DFT results

DFT-r2SCAN gives In substituting for Sb (site 2 of 3) in La2MnPd3Sb4 in C222 (1 in 12) (remark: not the ground state) an electronic DOS in a window of about ±0.4 eV centered on the Fermi energy of 0.378 states/eV per atom, a near-EF spin polarization of -9.50 %, a net spin magnetisation per cell of 13.37 μ_B and a largest on-site spin moment of 4.194 μ_B.

HISS+SOC gives a two-dimensional crystal of BaBi2O4 in C2/m (layer number N = 1) a calculated smallest direct gap of 4.642 eV.

optB88-vdW predicts that TiPt3Se8 in P-3m1 has an electronic DOS in a window of about ±0.4 eV centered on the Fermi energy of 0.275 states/eV per atom.

r2SCAN+SOC gives Zr2AuB2(110) in Cmmm (12.2 Å thick) a calculated VBM–CBM gap of 0.00 eV.

DFT-r2SCAN predicts that a neutral vacant Mn site (Va_Mn) in RbMnCl2Br in I4/mcm (relative to the pure elements, supercell of 40 atoms) has a defect formation enthalpy ΔHf of 3.82 eV.

DFT-HSE06 predicts that BaCaPtAl in R3m has a bulk modulus B of 22 GPa.

DFT-r2SCAN gives Y5Ag(110) in P4/mmm (7.5 Å thick) a ⟨dNN⟩ of 3.238 Å, a slab thickness between the outermost nuclei of 4.823 Å and a minimum distance between any two atoms of 3.016 Å.

DFT (LDA) gives Sn substituting for Ta (Sn_Ta) in orthorhombic LaTaO4 (1-in-4 replacement) a net spin magnetisation per cell of 1 μ_B and a largest on-site spin moment of 0.352 μ_B.